{"formula": "hydroxylated m-HfO₂(1̄11) with terminal and bridging OH coverages of 2.3 and 2.3 nm⁻²", "case": "C atom (bonded to 3 H and N; one of 4 alike) of intact adsorbed Mo(NtBu)2(NMe2)2, θ = 0.57 nm⁻²", "xc": "r2SCAN ΔSCF on r2SCAN+rVV10 geometries", "remark": "its lab check passed, but had no case like this", "core-level C 1s binding energy (from the vacuum level of the adsorbate-free surface, calibrated to one measured line) [eV]": 289.88}